DFT results

EuNi2In2 (space group C2/m) | PBEsol | mean distance from the Eu site to its 6 nearest neighbours: 2.997 Å
monoclinic Sn₃Eu₄S₂Te₅ (space group Cm) | PBEsol | mean distance from the Eu site to its 6 nearest neighbours: 3.101 Å